DFT results

With r²SCAN+rVV10 with independent particles and HSE06's gap, where absorption reaches 1 per μm, we obtain for BaGaGeH (P3m1) a photon energy at which the absorption coefficient reaches 1 μm⁻¹ of 0.99 eV. Calculations on AsSI (Pna21) with r²SCAN+rVV10 with independent particles and r²SCAN+rVV10's gap, where absorption reaches 1 per μm yield a photon energy at which the absorption coefficient reaches 1 μm⁻¹ of 2.12 eV. Calculations on CaTeF6 (P1) (gap: HSE06, wavelength: 589, thickness: 500) with r²SCAN+rVV10 with independent particles and HSE06's gap, where absorption reaches 1 per μm (remark: by direct transitions alone, 0.28 eV above the indirect gap) yield a photon energy at which the absorption coefficient reaches 1 μm⁻¹ of 6.81 eV. Calculations on cubic antiperovskite Rb3OBr with r²SCAN+rVV10 with independent particles and r²SCAN+rVV10's gap, where absorption reaches 1 per μm yield a photon energy at which the absorption coefficient reaches 1 μm⁻¹ of 0.93 eV. Calculations on Cu2GeS3 (Cmc2_1) with an independent-particle absorption spectrum (r²SCAN, shifted to HSE06's gap) yield a photon energy at which the absorption coefficient reaches 1 μm⁻¹ of 1.52 eV, an electronic contribution to the relative permittivity at the independent-particle level of 8.73, a zero-frequency birefringence at the independent-particle level of 0.128, a static refractive index in the independent-particle approximation of 2.96, a spread of the absorption onset energy E_onset between polarisations of 0.05 eV and a theoretical energy of the absorption threshold above the fundamental gap of 0.02 eV. Calculations on α-BaCu2S2 with r²SCAN+rVV10 with independent particles and HSE06's gap, where absorption reaches 1 per μm yield a photon energy at which the absorption coefficient reaches 1 μm⁻¹ of 2.19 eV. Calculations on ordered Zr0.5Ti0.5O2 (I-4m2) with r²SCAN with independent particles and G0W0's gap, where absorption reaches 1 per μm (remark: by direct transitions alone, 0.37 eV above the indirect gap) yield a photon energy at which the absorption coefficient reaches 1 μm⁻¹ of 4.27 eV. With r²SCAN+rVV10 with independent particles and HSE06's gap, where absorption reaches 1 per μm, we obtain for MgAl2GeAs4 (I-4) (remark: by direct transitions alone, 0.22 eV above the indirect gap) a photon energy at which the absorption coefficient reaches 1 μm⁻¹ of 1.54 eV.